Calculated properties

- palladium diffusion along the coincidence-site-lattice interface between iridium (111) and titanium-terminated TiN(111), 16:13 coincidence cell, rotation angle 13.9°, TiN strained by 0.8% and 0.8%: DFT-PBEsol (remark: the same calculation in r2SCAN missed its lab check; an idealized interface) energy of Pd in the substitutional position above its ground-state configuration there 0.00 eV